Task: estimate the r2SCAN result for Mo2 Nb1 O8 [P-3m1, no. 164].
Answer: area fraction of {0001} facets in the Wulff shape 59.5 %